Computed values

Formula & Case & Method & Remark & Result \\
\hline
AlN(0001) with a 3:4 F:top-layer Al ratio, after substitution of 1.0 N nm⁻² by 3 F apiece & reaction N(surface) + 3 HF(g) → 3 F(surface) + NH3(g), 1.00 nm² cell & RPBE//r2SCAN+rVV10 & not checked against measurements; a rebuilt layer, which a real surface needn't reach; the polar slab has an unscreened field & ΔE$_{r}$ averaged over coverage from 0 to this value -3.19 eV \\
the reaction Rh(Me-amd)(CO)2* → Rh(CH3NC(CH3)NCH2)(CO)2* + H* on Rh(111) precovered with 6.4 CH3 per nm² & 1.57 nm² cell, Me-amd: N,N'-dimethylacetamidinate & rev-vdW-DF2 & this method missed its lab check on clean surfaces' barriers; any barrier to entering the layer is left out & E$_{TS}$ − E(gas-phase reactant) -1.56 eV \\